| crystal | symmetry | case | functional | remark | total magnetic moment per atom [μ_B/atom] |
|---|---|---|---|---|---|
| PtPd$_{3}$Fe$_{4}$ | I4/mmm, tetragonal | AFM stacking of FM (001) layers | GGA-PBEsol | - | 0.00 |
| RuCo$_{2}$NiGe$_{2}$ | P3m1, trigonal | - | r²SCAN | - | 0.51 |
| Sm2CN2O2 | P-3m1 | - | r²SCAN | - | 1.43 |
| Fe7Ga | I4/mmm | - | r²SCAN | - | 2.23 |
| MnNi$_{5}$Cu$_{6}$ | Immm, orthorhombic | under an applied pressure of 9 GPa | r²SCAN | - | 0.48 |
| Ir$_{2}$CoPt | P4mm, tetragonal | collinear uudd ordering | rVV10 | - | 0.00 |
| CoNi2 | P-3m1 | - | WC | - | 1.00 |
| MnMoAs$_{2}$ | Pmn2$_{1}$, orthorhombic | 90-degree spiral spin configuration | LDA | - | 0.00 |
| Zn$_{5}$CuSiO$_{8}$ | Immm, orthorhombic | - | GGA-PBEsol | doubtful: two programs disagree under PBEsol | 0.06 |
| Fe5Co2Pt | R3m | on the lattice of Fe5Co2Ni | r²SCAN | - | 2.27 |
| BaSrFe$_{2}$O$_{6}$ | P4/mmm, tetragonal | 120-degree spiral spin configuration | WC | doubtful | 0.00 |
| MnPd$_{5}$ | Amm2, orthorhombic | - | r²SCAN | - | 0.00 |
| CaNiF$_{5}$ | Immm, orthorhombic | - | CAM-B3LYP | - | 0.00 |
| Fe$_{4}$Co$_{6}$MnPd$_{5}$ | P$\bar{1}$, triclinic | - | GGA-PBEsol | - | 1.62 |
| YFe$_{2}$Ge$_{2}$ | I4/mmm, tetragonal | constrained to the YPt$_{2}$Ge$_{2}$ lattice | r²SCAN | - | 1.06 |
| MoRu$_{6}$Co$_{3}$ | P3m1, trigonal | (10$\bar{1}$0) plane strained biaxially by +2% | HSE | - | 0.68 |